Calculated properties

Fe1 Ni1 Pt2 (P4/mmm); GGA-PBEsol; Drude plasma energy ħω_p along the c axis: 5.784 eV; directionally averaged resistivity–mean free path product: 8.004 10⁻¹⁶ Ω m²; basal-plane ρλ: 7.709 10⁻¹⁶ Ω m²; ρλ figure of merit for c-axis transport: 8.666 10⁻¹⁶ Ω m²
MoNb2CN2 (P-6m2); GGA-PBEsol (remark: doubtful); Drude plasma energy ħω_p along the c axis: 1.293 eV